Simulation summary

cubic CsPbCl3 by HSE06+D3(BJ) -> calculated bandgap 2.91 eV
ScAsSe2Te, two-dimensional structure, lattice parameters set to ScSbSe2Te values by DFT (PBE) -> calculated bandgap 0.34 eV
LiFeS2 (C2/m) by PW91 -> calculated bandgap 0.00 eV
CdZn2HgSe2Te2 (Cmm2), +2.25% shear strain between [010] and [100] by HSE06@PBE -> calculated bandgap 0.91 eV